First-principles data

HISS gives the (110) surface of CrAl4 (space group I4/m) (9.1 Å film) (remark: doubtful: it includes the strain energy of another functional's geometry) a surface energy of 0.65 J/m2. r2SCAN+SOC gives the (001) surface of Cs4CaF5 (space group I4/m) (4.5 Å film) a surface energy of 0.21 J/m2.